Computed values

- ordered ZnS0.2Te0.8 [R3m, #160], [11-20]–[0001] shear strain: +3.38%: DFT (PBEsol) energy relative to the unstrained cell 2.037 meV/atom, shear stress 0.740 GPa
- MoSi2-type Ti2Pd [I4/mmm], -1.5% biaxial strain in the (110) plane: PET-MAD-S 1.6 (machine-learned potential) energy relative to the unstrained cell 5.093 meV/atom, mean in-plane stress, positive in tension -3.518 GPa